r2SCAN run on SnTiBa2O6 [P4/mmm], +2% biaxial strain in the (001) plane, other dimensions held finished: mean distance to the nearest neighbour = 2.197 Å, shortest distance from Ti to its first shell of neighbours = 1.955 Å, longest distance from Ti to its first shell of neighbours = 2.078 Å